First-principles data

compound & space group & system & experiment & method & EA [eV] \\
\hline
Sn2SSe(100) surface & Pmn21, no. 31 & film thickness 6.2 Å & - & r²SCAN & 4.28 \\
Ga2InAsSb2(11-20) surface & P3m1, no. 156 & film thickness 8.6 Å & - & revPBE+D3 & 3.62 \\
theta-aluminum oxide(110) surface & - & film thickness 8.6 Å & Al2O3 (phase not stated): electron affinity = 1.35 eV & PBE+D3(BJ) & 3.21 \\
GaVC2(11-20) surface & P63mc, no. 186 & film thickness 8.3 Å & - & HSE06 & 3.80 \\
bismuth antimonide(11-20) surface & R3m, no. 160 & film thickness 6.6 Å & - & PBE+D3(BJ) & 4.27 \\
zinc-blende aluminum phosphide(110) surface & - & film thickness 5.8 Å & - & r²SCAN & 5.05 \\
orthorhombic magnesium germanium nitride(100) surface & - & film thickness 8.3 Å & - & HSE03 & 3.19 \\
MgZnO2 & P3m1 & (11-20) surface, 8.2 Å film & - & HSE06@PBE & 3.41 \\
CdZnTe2 & P3m1 & (11-20) surface, 6.8 Å film & - & HSE06@PBE & 3.33 \\
molybdenum sulfide selenide & P-3m1, no. 164 & sheet, 2 layers thick & - & PBE & 4.59 \\
SnGeSSe(11-20) surface & R3m, no. 160 & film thickness 4.0 Å & - & PBEsol & 3.77 \\
Pb4TeSe3 & - & sheet & - & PBE0@PBE & 2.92 \\
beta-NaFeO2-type zinc germanium nitride(100) surface & - & film thickness 5.4 Å & - & PBEsol & 4.25 \\
Mg4ZnO5 & C2/m & (110) surface, 5.6 Å film & - & PBE & 3.38 \\
β-silicon nitride(0001) surface & - & film thickness 4.4 Å & Si3N4 (amorphous): electron affinity = 2 eV & LDA & 4.93 \\
alpha-germanium telluride(11-20) surface & R3m, no. 160 & film thickness 12.7 Å & GeTe (R3m): electron affinity = 4.2 eV (2e+20 carriers per cm³, from Al-Al2O3-GeTe junction, tunnelling) & PBEsol & 4.14 \\